DFT results

C in Fd-3m, Ti on C's site, charge +1, spin 1/2, about C1 symmetry, nucleus: C with 4 C at 1.52 to 1.55 Å, 3.86 Å from the atom with the most spin, the higher in isotropic coupling's size of 2 such by r²SCAN on HSE06 geometries (remark: in a test radical the isotropic part was over 25% off the all-electron value) → isotropic HFCC for ¹³C 12.3 MHz, b(¹³C) (where A∥ = a + 2b) 3.74 MHz
one sulfur atom introduced into the amorphous Ta2N structure, in one cell, at the highest saddle of the easiest endless path, with nearby atoms Ta 2.23, Ta 2.26, Ta 2.30, Ta 2.53, Ta 2.68 Å away by r2SCAN meta-GGA (remark: a learned potential made the glass) → S net atomic charge (Bader partitioning) -1.41 e, approximate V̄_S per atom 19.7 Å3, greatest distance moved by a host atom (one of the tantalum atoms) 0.60 Å
amorphous InZnO_x (In/Zn = 1/3), O atom (bonded to 4 Zn; 3.37 Å from the defect) at an O vacancy holding one H (charge -1; as H on metal; the missing O was bonded to 2 In and 2 Zn; nearest metals Zn at 2.1 Å, In at 2.2 Å, In at 2.3 Å, Zn at 2.8 Å and Zn at 3.0 Å) by HSE06 on r²SCAN geometries (remark: such values missed their lab check; a learned potential made the glass; it may ionize in a larger cell; metals trap two of the electrons, and in HSE06 such forms are almost never as stable as charge +1; the sign means little, as η is near 1) → C_Q (e²qQ/h) of ¹⁷O -1.22 MHz
interstitial O near the interface of SiO2 with the polar 4H-SiC faces, (0001) and (000-1), 0.6 Å into the amorphous SiO2 from interface 2, the C face, (000-1), of 4H-SiC against SiO2, bonded to 1 C + 2 Si at charge +2, bonded to 2 Si at charge -2 by r2SCAN meta-GGA (remark: one site in one model; the same calculation in HSE06 missed its lab check) → thermodynamic charge-state transition energy (0/-2) measured from the valence band top of 4H-SiC 2.39 eV
niobium nitride (NbN) in P-6m2, Ni atom occupying a N lattice site by RPBE on r²SCAN geometries (remark: not checked against measurements) → solution energy of Ni relative to bulk Ni and N2 6.48 eV
a single Co adatom at a B step (with a triangular microfacet) of Au(111) by transition-state theory on PBEsol with r²SCAN+rVV10's prefactor (remark: the same calculation in r2SCAN+rVV10 missed its lab check on barriers) → k_terrace per path for hopping (T = 25 °C) 3.6e+10 s⁻¹, k_terrace per path for hopping (T = 100 °C) 7.7e+10 s⁻¹
HCN* dissociation to CH* and N* on Mo/Si-terminated t-MoSi2(110) by harmonic transition-state theory on rev-vdW-DF2 (remark: this method missed its lab check on barriers) → log10(k_1/s⁻¹), forward step, T = 200 °C -0.2, log10(k_1/s⁻¹), forward step, T = 300 °C 2.2, log10(k_1/s⁻¹), forward step, T = 400 °C 4.0, log10 of the reverse rate constant in s⁻¹ at 300 °C, per site at unit coverages -9.0, log10 of the probability of reaction per surface impingement from the gas at 300 °C 0.0
reaction Mo(acac)3(g) + 3 BH3(g) → Mo(s) + 3 BH2OC(CH3)(CHC(CH3)(O))(g) + 3/2 H2(g), acac: acetylacetonate by RPBE//rev-vdW-DF2 (remark: this method missed its lab check, putting depositions too far uphill) → ΔE_rxn (electronic) -4.39 eV, free energy of reaction, ΔG_r, at 200 °C and a partial pressure of 1 bar for each gas -4.48 eV, free energy of reaction, ΔG_r, at 300 °C and a partial pressure of 1 bar for each gas -4.52 eV, free energy of reaction, ΔG_r, at 400 °C and a partial pressure of 1 bar for each gas -4.56 eV
amorphous In-Ga-Zn oxide (In:Ga:Zn = 2:3:1), O atom (bonded to 1 Ga and 3 Zn; 3.33 Å from the defect) at an O vacancy with one H 2.5 Å away (charge -1; as H on metal; the missing O was bonded to 2 Ga and 1 Zn; the metals nearest to the vacant site are Ga at 1.4 Å, Zn at 1.6 Å, Ga at 2.9 Å, Ga at 3.4 Å and Zn at 3.4 Å) by LAK on r²SCAN geometries (remark: such values missed their lab check; a learned potential made the glass; metals trap two of the electrons, and in HSE06 such forms are almost never as stable as charge +1) → C_Q (e²qQ/h) of ¹⁷O 2.06 MHz
baddeleyite (ZrO2), Si-Y pair (Si_Zr–Y_Zr), q = -1 by r2SCAN meta-GGA (remark: such values missed their lab check) → initial-state O 1s BE shift vs. pristine bulk (one atom, 4.3 Å from defect center) -0.26 eV
bixbyite Y2O3, Ge-Hf pair (Ge_Y–Hf_Y), charge -1, spin 1/2, on the Y site with 6 O at a mean 2.28 Å and the Y site with 6 O at a mean 2.28 Å, about C1 symmetry, nucleus: O with 3 Y at 2.18 to 2.24 Å, 2.95 Å from the atom with the most spin by r²SCAN on HSE06 geometries → electric quadrupole interaction constant eQV_zz/h of O-17 -0.95 MHz, N↑ − N↓ in the atom's Voronoi cell 0.023 electrons
N diffusion away from the bulk at the Al-terminated NiAl(100) surface, 1.5 N atoms/nm², from the most stable subsurface site within 2.15 Å of the surface to the most stable surface site by RPBE + harmonic transition-state theory on rescaled rev-vdW-DF2 geometries and vibrations (remark: not checked against measurements) → log₁₀(k/s⁻¹) at 200 °C 10.5, log₁₀(k/s⁻¹) at 300 °C 11.0, log₁₀(k/s⁻¹) at 400 °C 11.3
HfO2-on-SiO2 dielectric stack on the (001) surface of silicon, O atom (bonded to 3 Hf at 1.99 to 2.68 Å; 2.5 Å from the defect's centre; 3.3 Å into the amorphous HfO2 from the SiO2/HfO2 interface nearest the channel's upper face) at an O vacancy (charge 0; 1.6 Å into the amorphous HfO2 from the SiO2/HfO2 interface nearest the channel's upper face) in a stack by HSE06 ΔSCF (remark: atoms' shifts narrowly missed their lab check; one small model of the interface; atoms move off their sites; the defect has rebonded away from its first site) → change in the same atom's O 1s binding energy on introducing the defect -0.85 eV
sapphire (Al2O3), Ca-Hf pair (Ca_Al–Hf_Al), charge +2, spin 1, about C1 symmetry, nucleus: Hf with 6 O at 2.00 to 2.08 Å, part of the defect, 5.36 Å from the atom with the most spin by HSE06 hybrid DFT (remark: the isotropic part lacks core polarization) → principal component of A(¹⁷⁷Hf) with the smallest absolute value -0.14 MHz, ¹⁷⁷Hf HFC principal value A_ii (second largest in magnitude) -0.19 MHz, largest-magnitude principal value of the ¹⁷⁷Hf hyperfine tensor -0.21 MHz
hydroxylated α-cristobalite SiO2(101) (single silanols, 4.9 OH/nm²), band of the Si-O stretch of O bonded to Ru and Si (one mode per cell) at the reacting site before the step O-Ru(C5H5)(CO)2* + H2O → O-Ru(OH)(CO)2* + CpH (earlier: RuCpEt(CO)2 binds at O-H and loses Et as C2H6), 1.6 nm² supercell by rev-vdW-DF2 (remark: not checked against measurements) → IR intensity per cell from the dynamic dipole normal to the surface 240 km/mol
(Mg, Sn)-codoped w-GaN with Mg on 12.5% and Sn on 12.5% of cation sites, 0 GPa, Ga36Mg6Sn6N48 quasirandom supercell, single configuration by r²SCAN+rVV10 → calculated density 5.862 g/cm^3, effective polar phonon frequency normal to the c axis 530 cm⁻¹, effective polar phonon frequency for E ∥ c 500 cm⁻¹
overlayer of Cl adatoms on the Al/Cu-terminated θ-phase CuAl2(101) surface, 1.41 nm² surface supercell by optB88-vdW//rev-vdW-DF2 (remark: not checked against measurements; the surface itself rearranges; at best metastable in rev-vdW-DF2; lies above a mixture of thinner and denser layers in rev-vdW-DF2; may be far too high, as forms that rebuild the surface were set aside) → mean formation energy per adsorbate at 10.7 per nm², against Cl2(g) -2.01 eV
layered hexagonal (held flat) AlN with Be on 12.5% of the cation sites and Ti on 12.5% of the cation sites, stress-free, one quasi-random Al36Be6Ti6N48 cell by r2SCAN meta-GGA (remark: not checked against measurements) → unit-cell parameter a 3.273 Å, c 4.196 Å
clean (0001) surface of β-Si3N4, surface Si atom (bonded to 3 N, and to N of the adsorbate; 0.2 Å below the adsorbate-free surface's top heavy atom; Si-N 1.72 to 1.77 Å, Si-adsorbate N 1.84 Å) beside intact adsorbed Sn(NMe2)4, surface concentration Γ = 0.67 nm⁻² by HSE06 ΔSCF on r²SCAN+rVV10 geometries (remark: its lab check passed, but had no case like this; the surface is metastable, as it has a lower form) → Si 2p3/2 core ionization energy (relative to the vacuum level of the surface with no adsorbate, calibrated using one experimental peak) 107.59 eV, Si 2p3/2 binding energy shift relative to the substrate peak 0.78 eV
Cu solute at the Σ9 (221)[1-10] STGB in fcc Ir, sitting substitutionally on Ir positions, solute excess counted as 2.25 solute atoms per nm² by r²SCAN + Landauer transport (remark: this method missed its lab check on pure metals' clean boundaries; may not be converged) → change in specific resistance relative to the clean grain boundary 0.033 fΩ m², area-specific resistance 0.667 fΩ m², mean electron reflection probability 56.7 %, areal Landauer conductance 0.8494 ×10¹⁵ S/m²
otherwise clean Si0.75Ge0.25(001)-2×1, band of the Si-H stretch of SiH bonded to three Si (one mode per cell) at the reacting site before the step Cl* + H* → HCl(g) (at neighbouring atoms of two dimers in one row (Si-Cl and Si-H)), 2.4 nm² supercell by DFT (PBEsol) → harmonic normal-mode frequency 2109 cm⁻¹
t-phase Hf0.25Zr0.75O2 (P42/nmc) with 6.25% Y (cation-site basis) and 1.56% compensating O vacancies (O-site basis), 0 GPa, Zr23Hf7Y2O63 quasirandom supercell, single configuration by r2SCAN meta-GGA (remark: the same calculation in r2SCAN+rVV10 missed its lab check) → mean static relative permittivity at constant strain 55.7, ε_min^S (static, smallest principal value) 20.7, middle principal static relative permittivity at fixed strain 64.5, largest principal low-frequency dielectric constant, clamped (fixed strain) 81.8
ZnCl* on Zn-precovered Ru(0001), 15.7 Zn nm⁻², 1.02 nm² surface supercell by rev-vdW-DF2 (remark: this method missed its lab check on clean surfaces; an adsorbed state may be short-lived) → adsorption energy difference from the bare surface (positive if weaker) 0.80 eV
wurtzite AlN in P63mc, B on Al's site next to Hf on Al's site, charge 0, spin 1/2, about C1 symmetry, nucleus: Al with 4 N at 1.89 to 1.90 Å, 5.33 Å from the atom with the most spin by r²SCAN on HSE06 geometries (remark: the isotropic part lacks core polarization) → isotropic hyperfine parameter a for ²⁷Al 40.5 MHz, ²⁷Al dipolar hyperfine coupling b (A_∥ = a_iso + 2b) 1.74 MHz